Q: What does rev-vdW-DF2 give for the band of the O-H stretch of hydrogen-bonded OH bonded to Si (one mode per cell) at the reacting site after the step O-Ru(C5H5)* + H2O → O-Ru(OH)* + CpH (earlier: RuCp2 binds at O-H and loses Cp as CpH) on hydroxylated α-cristobalite SiO2(101) (single silanols, 4.9 OH/nm²) (1.6 nm² cell) (remark: not checked against measurements; the product may have lower forms)?
A: The integrated IR absorption intensity per cell, polarised along the surface normal is 53 km/mol.